Relaxed structures from a DFT study of interstitial Si near the interface of SiO2 on Si(001) (model 3)

They can include metastable forms and reference structures, such as a clean host or a free molecule. Learned potentials proposed many of the starting structures, and made any amorphous part.

A periodic cell (H12O138Si267, charge +1, net moment 1 μB), relaxed in HSE06:
417
Lattice="10.8886 10.8886 0 -10.8886 10.8886 0 0.5359 0.1607 30.0152" pbc="T T T"
O -8.077 8.164 0.171
O 2.82 8.171 0.169
O -2.56 2.686 0.278
O -2.577 13.57 0.259
Si 1.674 7.069 0.615
Si -6.953 9.279 0.645
Si -6.463 14.965 0.617
Si 1.66 17.954 0.61
Si -1.728 9.08 0.749
Si 3.935 9.289 0.656
Si -9.589 12.135 0.727
Si 1.294 12.155 0.723
Si 4.419 14.964 0.652
Si -3.421 7.353 0.791
Si -3.634 12.416 0.78
Si 7.259 12.432 0.798
Si -1.468 14.65 0.829
Si -3.434 18.244 0.806
Si -1.739 19.962 0.777
Si -1.441 3.75 0.856
Si 2.851 5.391 1.85
Si 2.842 16.286 1.86
Si -2.556 5.495 1.993
Si -5.299 8.186 1.959
Si 0.1 8.181 1.977
Si 5.582 8.193 1.973
Si -8.055 10.887 1.99
Si 2.826 10.9 1.99
Si -2.568 16.382 1.997
Si 0.096 19.063 1.987
Si -2.571 10.822 2.103
Si 8.312 10.825 2.118
Si -5.215 13.62 2.057
Si 5.678 13.625 2.082
Si 0.067 2.593 2.186
Si 0.054 13.505 2.166
Si 1.507 4.072 3.321
Si -6.66 6.749 3.277
Si 4.227 6.746 3.278
Si -6.662 12.251 3.338
Si 4.225 12.252 3.348
Si 1.498 14.965 3.324
Si -3.909 4.148 3.412
Si -1.166 6.774 3.388
Si -9.433 9.543 3.361
Si 1.453 9.549 3.357
Si -4.038 9.554 3.413
Si 6.846 9.556 3.428
Si -3.919 15.028 3.404
Si -1.171 17.656 3.395
Si 9.642 12.144 3.531
Si -1.248 12.153 3.513
Si 2.854 8.141 4.648
Si 0.178 5.42 4.74
Si -5.327 5.459 4.738
Si -8.031 8.14 4.651
Si -2.602 8.158 4.697
Si -8.026 13.614 4.702
Si 2.857 13.617 4.705
Si -5.329 16.344 4.735
Si 0.173 16.307 4.748
Si -2.604 19.044 4.704
Si -2.592 2.728 4.768
Si 0.146 10.842 4.818
Si -5.348 10.918 4.771
Si 5.536 10.919 4.784
Si -2.595 13.614 4.76
Si 0.149 21.721 4.828
Si -1.201 4.071 6.1
Si -3.956 6.82 6.086
Si 1.522 6.807 6.073
Si -6.709 9.512 6.066
Si -1.258 9.494 6.113
Si 4.174 9.509 6.071
Si -9.384 12.257 6.096
Si -3.971 12.275 6.113
Si 1.501 12.257 6.096
Si 6.917 12.279 6.122
Si -6.679 14.976 6.083
Si -1.207 14.955 6.099
Si 4.209 14.978 6.087
Si -3.959 17.702 6.088
Si 1.524 17.694 6.077
Si -1.257 20.377 6.122
Si -2.585 5.443 7.429
Si 0.132 8.144 7.438
Si -5.326 8.185 7.441
Si 5.56 8.18 7.443
Si -8.044 10.882 7.443
Si 2.837 10.88 7.446
Si -2.587 16.325 7.431
Si 0.135 19.029 7.445
Si 0.142 2.715 7.47
Si 2.865 5.455 7.455
Si -2.602 10.897 7.456
Si 8.288 10.898 7.462
Si -5.322 13.634 7.458
Si 0.137 13.6 7.47
Si 5.565 13.637 7.468
Si 2.865 16.344 7.461
Si 1.504 4.086 8.809
Si -1.222 6.79 8.793
Si 4.217 6.821 8.827
Si 1.466 9.526 8.802
Si 6.906 9.55 8.81
Si -3.98 9.553 8.809
Si -6.689 12.264 8.782
Si -1.242 12.251 8.832
Si 4.195 12.26 8.787
Si 9.652 12.256 8.833
Si -3.945 14.984 8.81
Si 1.5 14.97 8.809
Si 6.945 14.996 8.814
Si -1.223 17.672 8.794
Si 4.222 17.715 8.826
Si 1.475 20.417 8.8
Si -2.602 8.16 10.118
Si -2.603 19.045 10.117
Si 0.137 5.436 10.158
Si 2.834 8.189 10.177
Si -5.344 10.94 10.156
Si 0.122 10.882 10.18
Si 5.539 10.93 10.16
Si -8.017 13.621 10.167
Si -2.606 13.625 10.195
Si 2.865 13.618 10.171
Si 8.291 13.637 10.193
Si -5.293 16.347 10.174
Si 0.133 16.317 10.16
Si 5.597 16.359 10.182
Si 2.842 19.083 10.178
Si 0.134 21.775 10.177
Si -1.212 4.109 11.547
Si 4.24 4.095 11.532
Si -3.927 6.837 11.537
Si 1.493 6.786 11.523
Si 6.956 6.824 11.527
Si -1.275 9.507 11.493
Si 9.624 9.507 11.479
Si -6.703 9.606 11.523
Si 4.175 9.59 11.527
Si 1.506 12.25 11.518
Si -9.371 12.257 11.517
Si -4.022 12.298 11.548
Si 6.868 12.306 11.529
Si -1.224 14.985 11.545
Si 4.237 14.987 11.527
Si 1.5 17.67 11.511
Si 0.064 8.111 12.834
Si 5.568 8.222 12.817
Si -5.311 8.253 12.822
Si -2.688 10.854 12.811
Si 8.216 10.87 12.778
Si 0.077 18.996 12.817
Si 0.176 2.73 12.861
Si -2.567 5.477 12.92
Si 2.902 5.456 12.889
Si 0.157 13.607 12.861
Si 2.9 16.347 12.888
Si -2.576 16.358 12.916
Si -8.035 10.948 12.952
Si 2.837 10.935 12.95
Si -5.338 13.675 12.991
Si 5.551 13.675 12.975
Si 9.596 12.222 14.046
Si 1.414 9.46 14.141
Si -1.305 12.213 14.065
Si 1.436 20.346 14.116
Si 1.567 4.074 14.242
Si 4.263 6.888 14.208
Si 6.876 9.567 14.211
Si 1.544 14.957 14.226
Si 4.28 17.792 14.185
Si -1.236 6.827 14.333
Si -4.021 9.569 14.278
Si -3.935 15.064 14.335
Si 6.964 15.055 14.316
Si -1.224 17.701 14.306
Si -6.697 12.327 14.404
Si 4.182 12.321 14.372
Si -0.029 10.78 15.404
Si 10.89 10.786 15.361
Si 2.804 8.187 15.518
Si -2.515 13.593 15.517
Si 8.373 13.579 15.507
Si 2.829 19.087 15.499
Si 0.211 5.42 15.583
Si -5.128 5.757 15.622
Si 8.269 8.254 15.574
Si 0.208 16.31 15.587
Si 5.736 5.747 15.67
Si -2.646 8.232 15.653
Si 5.579 10.93 15.651
Si -5.312 10.959 15.729
Si 3.039 2.996 15.803
Si 3.015 13.875 15.76
O 1.063 0.922 16.078
O 1.016 11.821 16.116
Si -0.793 3.676 16.754
Si -0.81 14.583 16.78
Si 4.21 15.531 16.844
Si 1.772 6.592 16.898
Si -6.882 9.637 16.898
Si 3.991 9.668 16.854
Si -1.529 9.813 16.926
Si 9.402 9.8 16.868
Si 7.257 12.066 16.904
Si 1.806 17.481 16.862
Si 4.196 4.653 16.954
Si -3.624 12.139 16.977
Si 6.891 7.214 17.145
Si 0.795 2.035 17.223
Si -3.975 7.104 17.229
O 2.313 2.622 17.282
Si 0.79 12.942 17.26
O 2.306 13.53 17.256
O 8.34 10.935 17.408
O 3.02 16.524 17.402
O 2.988 5.641 17.468
O -2.551 10.996 17.474
H 3.081 10.603 17.57
H -7.8 10.534 17.654
H -1.2 4.054 18.119
O 5.015 14.917 18.118
H -1.314 14.968 18.115
O 1.036 7.26 18.188
O -0.944 9.034 18.247
O 6.742 12.908 18.205
O 1.111 18.158 18.169
O -0.883 19.924 18.186
Si -5.493 8.496 18.346
Si 5.362 8.584 18.345
O -4.062 13.074 18.301
O -5.929 14.962 18.317
O 0.254 1.242 18.526
O 0.285 12.152 18.581
O -3.338 4.464 18.906
Si -0.307 7.713 18.945
Si 6.3 14.313 18.869
O -1.289 17.371 18.876
Si -0.236 18.623 18.904
O -1.35 6.465 18.956
Si -4.564 14.45 18.959
Si -2.902 17.179 19.03
Si -2.918 6.027 19.136
O -4.803 9.763 19.178
O 5.978 9.856 19.2
O -3.431 15.592 19.165
O -6.086 7.516 19.533
O 4.758 7.559 19.491
Si -0.005 1.266 20.112
Si 0.02 12.157 20.166
O 0.118 8.154 20.443
O -6.196 11.704 20.437
O 5.819 14.048 20.371
O 0.172 19.061 20.404
O 9.309 12.096 20.514
O -3.186 17.945 20.464
O 0.64 2.645 20.633
Si -5.216 10.404 20.596
O -1.571 12.111 20.55
O -4.971 14.077 20.614
O -3.182 6.311 20.729
Si 5.645 10.443 20.675
O -10.196 10.821 20.727
O 4.662 11.715 20.705
O 0.65 13.524 20.712
O 0.658 10.794 20.776
O 3.232 2.983 20.884
O 3.241 13.862 21.038
Si -6.303 7.708 21.129
Si 4.573 7.723 21.095
Si -6.312 13.103 21.198
Si 4.71 13.249 21.217
O 7.032 10.893 21.342
O -3.896 10.985 21.309
O 1.603 4.989 21.403
Si -0.006 9.449 21.395
O 1.598 15.878 21.44
Si 0.052 20.358 21.36
Si 1.76 3.372 21.514
O 3.079 7.261 21.477
O -6.002 9.282 21.457
O 4.888 9.259 21.493
O 3.075 18.163 21.484
O -1.593 9.729 21.633
O 9.36 9.723 21.61
Si 8.585 11.142 21.617
Si -2.33 11.159 21.627
Si 1.777 14.258 21.599
O 5.612 6.798 21.937
Si -3.622 14.374 21.877
Si -3.677 17.496 21.947
O -5.319 6.807 22.027
O -3.297 15.924 22.017
Si -3.866 6.121 22.192
Si 2.359 6.091 22.321
Si 2.364 16.987 22.336
O -3.967 4.563 22.633
O 5.22 13.381 22.748
O 0.703 9.161 22.802
O -6.028 12.968 22.787
O 0.8 20.088 22.752
O 1.593 2.79 23.001
O 3.51 5.244 23.084
O -2.251 11.846 23.087
O 8.733 11.81 23.067
O 1.502 13.731 23.093
O 3.5 16.156 23.13
O -3.041 18.137 23.28
O 1.382 6.719 23.429
O -3.102 6.893 23.396
O 1.392 17.64 23.438
Si 6.192 14.364 23.594
Si -4.931 13.777 23.705
H 1.942 3.243 23.774
H 1.945 14.129 23.848
Si 0.66 8.06 23.977
Si 0.751 19.025 23.96
O -0.845 7.694 24.355
O 7.223 13.445 24.424
O -0.756 18.704 24.375
Si 8.086 12.081 24.512
O -5.619 14.97 24.536
Si 3.946 5.023 24.613
Si -2.823 11.828 24.595
O -4.065 12.881 24.712
O 5.311 15.176 24.679
Si 3.908 15.956 24.67
Si -2.23 18.206 24.699
Si -2.254 7.062 24.764
O -3.454 10.386 24.922
O 7.159 10.811 24.951
O 1.521 19.633 25.218
O 2.716 4.197 25.279
O 4.228 6.438 25.31
O 1.385 8.658 25.263
O 2.713 15.047 25.292
O -2.17 16.749 25.438
O 4.032 17.376 25.402
O -2.054 5.62 25.483
O -1.601 12.281 25.53
O 9.324 12.302 25.524
O 8.002 8.41 25.693
O 5.473 8.77 25.743
O -5.42 8.697 25.782
O -2.937 8.048 25.865
Si 6.887 9.557 25.95
H 2.928 10.55 25.931
Si -3.94 9.309 26.03
H -7.928 10.629 26.062
O 0.776 2.64 26.161
O 0.762 13.518 26.153
Si 4.592 7.577 26.418
Si -6.35 7.565 26.491
Si -8.668 9.439 26.496
Si 2.189 9.396 26.452
Si 2.05 3.528 26.602
Si -0.735 13.09 26.629
Si 2.032 14.407 26.612
Si -0.709 2.168 26.659
O -1.523 14.496 26.878
Si -1.891 16.085 26.907
Si -1.875 5.096 27.007
O 3.251 8.273 26.998
O -1.502 3.52 27.067
O -7.631 8.333 27.105
O -7.709 13.484 27.272
O 3.135 13.479 27.328
O -5.517 14.98 27.393
O 5.334 14.979 27.441
O -3.947 10.097 27.451
O 6.92 10.164 27.451
O 1.654 4.717 27.606
O -5.499 6.754 27.607
O 5.417 6.777 27.563
O 1.137 9.928 27.568
O 1.626 15.609 27.597
O -0.662 16.9 27.603
O 1.107 20.768 27.581
O -0.672 5.961 27.693
O -3.257 5.33 27.799
O -5.494 12.275 27.752
O 5.36 12.292 27.779
O -3.241 16.249 27.768
O -0.537 12.037 27.853
O 10.381 11.992 27.861
Si -6.277 13.667 27.994
Si 4.572 13.673 28.035
Si -4.815 16.28 28.092
Si 6.061 16.263 28.129
Si -4.724 11.057 28.509
Si 6.152 11.092 28.531
Si 0.573 16.39 28.536
Si 0.605 5.477 28.573
Si 0.154 10.739 28.571
Si 11.042 10.701 28.595
O -0.945 9.712 29.185
O 9.931 9.693 29.213
O 1.408 6.676 29.297
O -5.786 10.147 29.32
O 5.108 10.157 29.337
O 1.382 17.564 29.295
H -3.173 7.261 29.377
H -3.179 18.157 29.389
O -3.665 11.764 29.494
O 7.212 11.796 29.512
O 0.036 4.422 29.642
O -6.476 13.994 29.566
O 4.394 13.991 29.612
O -0.053 15.342 29.58
H 2.384 2.333 29.748
O -5.052 16.169 29.694
O 5.84 16.162 29.735
H 2.376 13.246 29.75
O -9.92 11.191 29.894
O 0.957 11.227 29.878

A periodic cell (H12O138Si267), relaxed in HSE06:
417
Lattice="10.8886 10.8886 0 -10.8886 10.8886 0 0.5359 0.1607 30.0152" pbc="T T T"
O -8.075 8.163 0.175
O 2.82 8.172 0.175
O -2.563 2.689 0.284
O -2.578 13.571 0.262
Si 1.672 7.071 0.616
Si -6.951 9.277 0.646
Si -6.458 14.968 0.625
Si 1.661 17.953 0.61
Si -1.727 9.084 0.749
Si 3.937 9.289 0.656
Si -9.589 12.131 0.72
Si 1.293 12.154 0.724
Si 4.424 14.961 0.652
Si -3.42 7.355 0.791
Si -3.632 12.414 0.781
Si 7.259 12.432 0.8
Si -1.467 14.65 0.829
Si -3.433 18.243 0.806
Si -1.736 19.959 0.777
Si -1.445 3.753 0.865
Si 2.851 5.393 1.851
Si 2.845 16.285 1.857
Si -2.559 5.498 1.998
Si -5.297 8.186 1.96
Si 0.1 8.184 1.977
Si 5.583 8.192 1.973
Si -8.053 10.889 1.988
Si 2.828 10.901 1.989
Si -2.567 16.383 1.997
Si 0.099 19.063 1.988
Si -2.569 10.823 2.107
Si 8.314 10.824 2.116
Si -5.211 13.62 2.062
Si 5.679 13.625 2.085
Si 0.068 2.59 2.183
Si 0.055 13.506 2.167
Si 1.506 4.072 3.319
Si -6.659 6.75 3.275
Si 4.226 6.747 3.278
Si -6.661 12.252 3.338
Si 4.225 12.253 3.348
Si 1.499 14.967 3.322
Si -3.911 4.15 3.414
Si -1.166 6.777 3.389
Si -9.432 9.545 3.359
Si -4.038 9.555 3.414
Si 1.454 9.551 3.357
Si 6.847 9.557 3.426
Si -3.917 15.029 3.406
Si -1.171 17.657 3.394
Si 9.643 12.143 3.529
Si -1.246 12.154 3.515
Si -8.029 8.142 4.648
Si 2.855 8.143 4.646
Si 0.177 5.42 4.737
Si -5.328 5.462 4.737
Si -2.602 8.16 4.697
Si -8.026 13.615 4.701
Si 2.857 13.619 4.703
Si -5.328 16.345 4.734
Si 0.175 16.309 4.746
Si -2.603 19.045 4.702
Si -2.59 2.729 4.765
Si 0.148 10.844 4.818
Si -5.348 10.919 4.77
Si 5.537 10.92 4.782
Si -2.593 13.616 4.761
Si 0.15 21.722 4.826
Si -1.202 4.073 6.097
Si -3.957 6.822 6.084
Si 1.522 6.808 6.069
Si -6.709 9.513 6.064
Si -1.258 9.497 6.111
Si 4.175 9.511 6.069
Si -9.384 12.259 6.095
Si -3.971 12.276 6.112
Si 1.502 12.26 6.095
Si 6.918 12.281 6.117
Si -6.679 14.977 6.082
Si -1.205 14.957 6.098
Si 4.209 14.981 6.083
Si -3.959 17.704 6.087
Si 1.524 17.697 6.073
Si -1.257 20.379 6.12
Si -2.586 5.445 7.424
Si 0.132 8.146 7.434
Si -5.326 8.187 7.439
Si 5.559 8.183 7.44
Si -8.045 10.883 7.441
Si 2.838 10.884 7.443
Si -2.586 16.327 7.428
Si 0.135 19.032 7.441
Si 0.141 2.717 7.467
Si 2.864 5.457 7.452
Si -2.602 10.899 7.455
Si 8.288 10.901 7.458
Si -5.322 13.635 7.456
Si 0.139 13.603 7.469
Si 5.566 13.641 7.461
Si 2.865 16.347 7.457
Si 1.502 4.088 8.805
Si -1.224 6.792 8.786
Si 4.216 6.824 8.823
Si 1.465 9.53 8.796
Si -3.981 9.555 8.806
Si 6.906 9.555 8.805
Si -6.689 12.265 8.779
Si -1.242 12.254 8.829
Si 4.197 12.267 8.779
Si 9.651 12.259 8.83
Si -3.945 14.986 8.807
Si 1.502 14.974 8.805
Si 6.944 14.999 8.809
Si -1.222 17.675 8.79
Si 4.221 17.717 8.824
Si 1.474 20.419 8.798
Si -2.603 8.161 10.113
Si 8.287 8.161 10.11
Si 0.133 5.44 10.152
Si 2.832 8.194 10.171
Si -5.345 10.94 10.153
Si 0.122 10.884 10.176
Si 5.54 10.941 10.151
Si -8.018 13.624 10.161
Si -2.605 13.628 10.191
Si 2.869 13.622 10.164
Si 8.288 13.641 10.188
Si 0.135 16.322 10.155
Si -5.294 16.35 10.169
Si 5.596 16.36 10.179
Si 2.842 19.085 10.176
Si 0.133 21.777 10.172
Si 1.517 1.371 11.511
Si -1.216 4.112 11.542
Si 4.238 4.099 11.524
Si -3.929 6.839 11.532
Si 1.487 6.791 11.514
Si 6.956 6.83 11.517
Si -1.277 9.508 11.486
Si 9.623 9.51 11.474
Si -6.704 9.606 11.521
Si 4.174 9.603 11.513
Si -4.023 12.299 11.541
Si 1.509 12.255 11.508
Si 6.865 12.312 11.528
Si -1.221 14.99 11.537
Si 4.236 14.99 11.527
Si 1.499 17.673 11.511
Si 0.06 8.114 12.831
Si 5.567 8.238 12.797
Si -5.311 8.252 12.82
Si -2.689 10.854 12.803
Si 8.215 10.875 12.772
Si 0.163 13.612 12.849
Si 0.075 19 12.815
Si 0.175 2.735 12.851
Si -2.571 5.48 12.916
Si 2.897 5.464 12.875
Si 2.836 10.941 12.943
Si -8.036 10.952 12.946
Si 2.9 16.348 12.889
Si -2.574 16.364 12.904
Si -5.34 13.677 12.98
Si 5.547 13.679 12.978
Si -1.3 12.216 14.044
Si 9.599 12.226 14.038
Si 1.412 9.468 14.131
Si 1.435 20.351 14.112
Si 1.563 4.08 14.23
Si 4.256 6.908 14.178
Si 6.877 9.572 14.201
Si 1.543 14.958 14.226
Si 4.281 17.79 14.185
Si -1.242 6.828 14.33
Si -4.024 9.571 14.274
Si -3.934 15.07 14.313
Si 6.962 15.062 14.319
Si -1.227 17.705 14.302
Si -6.698 12.33 14.395
Si 4.176 12.322 14.374
Si -0.034 10.784 15.392
Si 10.889 10.792 15.36
Si 2.802 8.196 15.506
Si -2.513 13.593 15.485
Si 8.376 13.582 15.498
Si 2.829 19.09 15.493
Si 0.207 5.422 15.576
Si -5.133 5.76 15.634
Si 5.736 5.774 15.617
Si 8.262 8.259 15.568
Si 5.574 10.925 15.645
Si 0.201 16.309 15.584
Si -2.656 8.228 15.652
Si -5.312 10.964 15.721
Si 3.042 3.011 15.783
Si 3.005 13.872 15.77
O 1.059 0.927 16.079
O 1.006 11.825 16.11
Si -0.792 3.676 16.75
Si -0.824 14.582 16.771
Si 4.212 4.678 16.904
Si 1.769 6.6 16.886
Si -6.886 9.643 16.892
Si 3.99 9.665 16.856
Si -1.533 9.812 16.915
Si 9.399 9.804 16.862
Si 7.254 12.068 16.889
Si 4.203 15.528 16.855
Si 1.8 17.485 16.854
Si -3.619 12.151 16.954
Si 6.881 7.211 17.125
Si 0.805 2.042 17.226
Si -3.989 7.12 17.243
O 2.32 2.637 17.261
Si 0.769 12.938 17.263
O 2.287 13.526 17.261
O 2.993 5.653 17.428
O 8.339 10.943 17.396
O -2.557 10.992 17.447
O 3.011 16.525 17.397
H -7.814 10.546 17.625
H 3.074 10.611 17.55
H -1.214 4.061 18.108
O 5 14.922 18.137
H -1.343 14.969 18.097
O 1.033 7.261 18.179
O -0.945 9.032 18.232
O 6.734 12.916 18.18
O -4.036 13.106 18.228
O -5.87 15.008 18.21
O 1.108 18.172 18.154
O -0.878 19.939 18.179
Si 5.357 8.571 18.349
Si -5.515 8.515 18.369
O 0.278 1.258 18.537
O 0.245 12.14 18.571
O -1.297 17.379 18.828
O -3.351 4.465 18.909
O -1.355 6.465 18.941
Si -0.31 7.714 18.941
Si 6.292 14.307 18.872
Si -0.247 18.623 18.89
Si -4.569 14.447 18.972
Si -2.915 17.178 19.01
Si -2.92 6.026 19.138
O -4.868 9.787 19.205
O 5.972 9.847 19.195
O -3.414 15.602 19.155
O -6.1 7.505 19.534
O 4.755 7.541 19.482
Si 0.033 1.259 20.128
Si 0.007 12.138 20.166
O 0.099 8.151 20.442
O 5.829 14 20.371
O -3.205 17.97 20.418
O 0.163 19.044 20.394
O 9.343 12.087 20.524
O -5.03 14.047 20.466
O -6.212 11.684 20.601
O -1.571 12.095 20.579
O 0.68 2.621 20.67
O -3.166 6.304 20.735
Si -5.238 10.399 20.661
Si 5.669 10.397 20.693
O -10.173 10.793 20.713
O 0.689 13.486 20.688
O 0.667 10.774 20.756
O 4.672 11.663 20.752
O -7.624 13.835 21.009
Si -6.307 7.678 21.136
Si 4.628 7.651 21.102
O 3.264 13.833 21.051
Si -6.181 13.181 21.218
Si 4.725 13.207 21.233
O -3.872 10.896 21.334
O 7.061 10.883 21.323
O 1.627 4.962 21.438
Si 0.007 9.444 21.407
O 1.611 15.842 21.441
Si 0.07 20.34 21.355
O 3.119 7.227 21.493
O -5.996 9.231 21.497
O 4.961 9.189 21.511
O 3.069 18.13 21.487
Si 1.798 3.342 21.574
O 9.387 9.72 21.631
Si 8.608 11.134 21.62
Si 1.789 14.222 21.596
O -1.56 9.74 21.701
Si -2.333 11.158 21.67
O 5.65 6.686 21.902
Si -3.615 17.351 21.913
O -5.326 6.748 22.013
Si -2.498 15.239 22.008
Si -3.86 6.101 22.192
Si 2.394 6.064 22.341
Si 2.359 16.956 22.338
O -3.942 4.542 22.634
O 0.827 20.057 22.741
O 0.748 9.14 22.796
O -5.776 13.153 22.788
O 5.244 13.36 22.76
O -3.557 14.553 23.041
O 1.538 2.799 23.068
O 3.533 5.224 23.126
O 8.733 11.808 23.071
O -2.289 11.869 23.114
O 1.517 13.69 23.091
O 3.499 16.135 23.139
O -3.068 18.117 23.282
O 1.41 6.706 23.444
O -3.113 6.882 23.402
O 1.379 17.605 23.439
Si 6.209 14.352 23.6
H 1.939 3.234 23.824
Si -4.785 13.896 23.827
H 1.953 14.099 23.843
Si 0.677 8.042 23.973
Si 0.746 18.998 23.952
O -0.837 7.678 24.331
O 7.238 13.443 24.445
O -0.767 18.703 24.357
Si 8.096 12.075 24.518
Si -2.847 11.841 24.624
Si 3.961 5.027 24.656
O -5.594 15.013 24.662
O 5.325 15.172 24.679
Si 3.918 15.945 24.674
Si -2.247 18.205 24.68
Si -2.244 7.054 24.758
O -4.106 12.841 24.842
O -3.42 10.364 24.936
O 7.164 10.811 24.962
O 1.513 19.597 25.22
O 2.719 4.203 25.314
O 4.188 6.462 25.344
O 1.371 8.642 25.281
O 2.728 15.036 25.306
O -2.159 16.753 25.44
O 4.042 17.367 25.404
O -2.042 5.609 25.477
O -1.597 12.271 25.549
O 9.337 12.29 25.529
O 8.005 8.407 25.698
O -5.404 8.686 25.787
O 5.472 8.777 25.766
O -2.924 8.027 25.874
H 2.903 10.557 25.909
Si -3.921 9.298 26.032
Si 6.893 9.552 25.955
H -7.941 10.614 26.033
O 0.785 2.633 26.186
O 0.76 13.521 26.161
Si 4.582 7.59 26.439
Si -6.342 7.56 26.489
Si -8.671 9.424 26.481
Si 2.178 9.403 26.451
Si 2.058 3.524 26.624
Si -0.741 13.094 26.634
Si 2.031 14.403 26.619
Si -0.703 2.161 26.665
O -1.522 14.503 26.891
Si -1.893 16.092 26.906
Si -1.871 5.088 27.001
O 3.251 8.306 27.026
O -1.5 3.512 27.072
O -7.625 8.331 27.099
O -7.706 13.475 27.299
O 3.129 13.472 27.343
O -5.515 14.98 27.429
O 5.332 14.972 27.445
O -3.941 10.082 27.461
O 6.933 10.164 27.459
O 1.658 4.705 27.638
O -5.501 6.747 27.614
O 5.406 6.784 27.586
O 1.131 9.945 27.569
O 1.629 15.61 27.601
O -0.664 16.904 27.614
O 1.111 20.762 27.576
O -0.671 5.955 27.694
O -3.255 5.323 27.793
O -5.489 12.271 27.774
O 5.36 12.287 27.78
O -3.243 16.263 27.772
O 10.379 11.985 27.872
O -0.535 12.058 27.876
Si -6.272 13.662 28.012
Si 4.571 13.667 28.038
Si -4.815 16.289 28.104
Si 6.064 16.257 28.127
Si -4.715 11.048 28.511
Si 6.156 11.089 28.53
Si 0.573 16.391 28.537
Si 0.603 5.478 28.58
Si 11.047 10.692 28.591
Si 0.15 10.75 28.575
O -0.948 9.718 29.187
O 9.938 9.683 29.213
O 1.4 6.683 29.302
O -5.78 10.139 29.325
O 5.113 10.156 29.341
O 1.383 17.565 29.297
H -3.171 7.258 29.377
H -3.177 18.16 29.389
O -3.657 11.75 29.503
O 7.211 11.799 29.516
O -6.473 13.988 29.588
O 4.398 13.984 29.617
O -0.046 15.344 29.587
H 2.379 2.329 29.74
O 0.03 4.434 29.658
H 2.373 13.243 29.749
O -5.044 16.175 29.712
O 5.848 16.153 29.735
O -9.914 11.178 29.894
O 0.954 11.222 29.89
